Computed values

amorphous In-Ga-Zn-O (In:Ga:Zn = 2:1:1), O atom (bonded to 2 In and 2 Zn; 3.37 Å from the defect) at interstitial H (charge -1; as H on metal; nearest metals Ga at 1.8 Å, In at 2.1 Å, Zn at 2.6 Å, Zn at 2.7 Å and In at 3.0 Å); DFT (r2SCAN) (remark: not checked against measurements; a learned potential made the glass; usually not the lowest form at this charge; without the cell's charged background, about 0.2 eV higher per unit of positive charge; with the core hole its sign may differ); initial-state contribution to the O 1s binding energy shift from the average over O atoms in the defect-free film -0.20 eV; initial-state ΔBE(O 1s) vs. the same atom without the defect 0.02 eV
InGaZnO$_4$ in a low-density amorphous state at 4.75 g/cm³, O atom (bonded to 2 In and 2 Zn; 2.98 Å from the defect) at an O vacancy (charge 0; the missing O was bonded to 2 In, 1 Ga and 1 Zn; nearest metals Ga at 2.0 Å, Zn at 2.5 Å, In at 2.6 Å, In at 2.9 Å and Zn at 3.3 Å); DFT (r2SCAN) (remark: not checked against measurements; a learned potential made the glass; with the core hole its sign may differ); initial-state contribution to the O 1s binding energy shift from the average over O atoms in the defect-free film 0.45 eV; initial-state ΔBE(O 1s) vs. the same atom without the defect 0.31 eV